Computed values

[r2SCAN+rVV10] one Cu atom on free-standing monolayer 1H-WSe2 with O in place of one Se of the upper face (remark: not checked against measurements): Eb(top→bottom) through the sheet, referenced to the landing site = 2.46 eV, crossing barrier from the lower face to the upper face, with the landed adatom as initial state = 2.46 eV
[RPBE on r2SCAN+rVV10 geometries] one W atom on free-standing pristine graphene (remark: not checked against measurements; assumes that the spin changes freely): permeation barrier across the sheet, referenced to the landing site = 5.22 eV
[RPBE on r2SCAN+rVV10 geometries] single K atom on a freestanding h-BN monolayer with a tetravacancy made by removing one nitrogen atom and its three nearest neighbours (remark: not checked against measurements; leaving the opening costs more): permeation barrier across the sheet, referenced to the landing site = 0.71 eV
[RPBE on rev-vdW-DF2 geometries] Pd single atom + V_S(top) + V_S(bottom), same column, in free-standing 1H-NbS2 monolayer (remark: not checked against measurements): permeation barrier across the sheet, referenced to the landing site = 1.59 eV
[rev-vdW-DF2 on r2SCAN+rVV10 geometries] Li (single atom) / free-standing pristine 1L 1H-WSe2 (remark: not checked against measurements): permeation barrier across the sheet, referenced to the landing site = 3.02 eV
[rev-vdW-DF2 on r2SCAN+rVV10 geometries] one Co atom on an ideal, vacancy-free GaSe ML membrane (freestanding) (remark: not checked against measurements; a trap on the path costs more to leave): permeation barrier across the sheet, referenced to the landing site = 0.01 eV
[rev-vdW-DF2 on r2SCAN+rVV10 geometries] single Sc adatom on a free-standing pristine 1T-TiS2 monolayer (remark: not checked against measurements): permeation barrier across the sheet, referenced to the landing site = 2.59 eV
[r2SCAN+rVV10 on rev-vdW-DF2 geometries] one Na atom on free-standing pristine monolayer 1H-TaS2 (remark: not checked against measurements; noisy, as this method makes the sheet falsely magnetic): permeation barrier across the sheet, referenced to the landing site = 6.13 eV
[rev-vdW-DF2] one Zn atom on free-standing pristine monolayer 1H-NbS2 (remark: not checked against measurements): permeation barrier across the sheet, referenced to the landing site = 3.25 eV
[rev-vdW-DF2 on r2SCAN+rVV10 geometries] one Li atom on suspended single-layer 1T-TiS2 with a closest-spaced pair of V_S, one per face (remark: not checked against measurements; the empty opening is metastable; assumes that the spin changes freely): permeation barrier across the sheet, referenced to the landing site = 1.40 eV
[r2SCAN+rVV10] free-standing monolayer 1H-MoS2 at 6% biaxial tension with two S vacancies, one in each face and as close as possible, plus one adsorbed Mo atom (remark: not checked against measurements; assumes that the spin changes freely; leaving the opening costs more): permeation barrier across the sheet, referenced to the landing site = 1.16 eV
[RPBE on r2SCAN+rVV10 geometries] one Fe adatom on free-standing monolayer 1H-MoS2 with three vacant S columns around one ring (remark: not checked against measurements; assumes that the spin changes freely; leaving the opening costs more): permeation barrier across the sheet, referenced to the landing site = 1.36 eV
[RPBE on r2SCAN+rVV10 geometries] one Na atom on free-standing pristine monolayer GaS (remark: not checked against measurements): permeation barrier across the sheet, referenced to the landing site = 2.29 eV
[RPBE on r2SCAN+rVV10 geometries] Au on free-standing pristine 1L 1H-MoS2 under +4% biaxial strain (tensile) (remark: not checked against measurements): permeation barrier across the sheet, referenced to the landing site = 3.87 eV
[RPBE on r2SCAN+rVV10 geometries] one Fe atom on free-standing nanoporous graphene with a F-terminated one-ring pore (6 C atoms removed, 6 rim atoms each bonded to one F) (remark: not checked against measurements; a trap on the path costs more to leave; assumes that the spin changes freely): permeation barrier across the sheet, referenced to the landing site = 0.65 eV
[RPBE on r2SCAN+rVV10 geometries] Ag single atom + V_Se(top) in free-standing 1T-HfSe2 monolayer (remark: not checked against measurements): Eb(top→bottom) through the sheet, referenced to the landing site = 2.53 eV, crossing barrier from the lower face to the upper face, with the landed adatom as initial state = 0.88 eV